Calculated properties

When an intermediate complex in the ligand exchange B(CH3)3 + Zn(C2H5)2 → B(CH2CH3)(CH3)2 + Zn(C2H5)(CH3) in the gas phase (on the singlet surface, new bonds made with the old ones still present) is calculated with r2SCAN-D4//ωB97X-D3(BJ) (remark: not checked against measurements), the ΔH(298 K) relative to separated reactants is -4.0 kJ mol⁻¹.